Computed values

Calculations on AgNi2Ir (R-3m, no. 166) with r²SCAN-L (remark: doubtful: it includes the strain energy of another functional's geometry) yield a heat of formation of 0.17 eV/atom.
With LAK, we obtain for TaWMoAs3 (R3) a heat of formation of -0.15 eV/atom.
With PET-MAD-S 1.6 (machine-learned potential), we obtain for Al2AgLiTe4 (I-4, no. 82) a heat of formation of -0.67 eV/atom.
Calculations on CdPb3SSe3 (Imm2, no. 44) with r²SCAN+rVV10 yield a heat of formation of -0.63 eV/atom.
With r²SCAN+rVV10, we obtain for ZnPbSSe (P-6m2) a heat of formation of -0.59 eV/atom.
With HSE06, we obtain for Au3RbTe2 (P-3m1, no. 164) a heat of formation of -0.45 eV/atom.
Calculations on ZnHg2CdS4 (R3m, no. 160) with r²SCAN+rVV10 yield a heat of formation of -0.57 eV/atom.
With r2SCAN, we obtain for SnCdPb2Te4 (R-3m, no. 166) a heat of formation of -0.42 eV/atom.
With HSE06, we obtain for GaAuY (P6_3/mmc, no. 194) a heat of formation of -0.89 eV/atom.
Calculations on SnPb2MgTe2S2 (P2/m, no. 10) with r2SCAN yield a heat of formation of -0.59 eV/atom.
With PET-OMAD-S (machine-learned potential), we obtain for CdPb3S4 (C2/m, no. 12) a heat of formation of -0.54 eV/atom.
Calculations on BaMg5P4 (P-3m1) with PBEsol yield a heat of formation of -0.79 eV/atom.
With HSE06, we obtain for SnZnV4C2 (P-6m2, no. 187) a heat of formation of -0.42 eV/atom.
Calculations on AgH3NI (P2_1/m, no. 11) with r²SCAN+D3(BJ) (remark: doubtful: it includes the strain energy of another functional's geometry) yield a heat of formation of -0.42 eV/atom.
With r2SCAN, we obtain for Co4NiTi (F-43m, no. 216) (remark: doubtful) a heat of formation of -0.11 eV/atom.
With MACE-MPA-0 (machine-learned potential), we obtain for cubic antiperovskite AuCa3N a heat of formation of -0.78 eV/atom.